r2SCAN+rVV10 gives the francium copper plutonium selenide FrCuPuSe<sub>3</sub> (space group Cmcm, No. 63) an electron effective mass along [100] of 4.1 m_e and an electron effective mass along the c axis of 16 m_e. r2SCAN+U predicts that NaLiFe(PO4)F (space group Pnma) has a conduction-band effective mass along b of 5.1 m_e.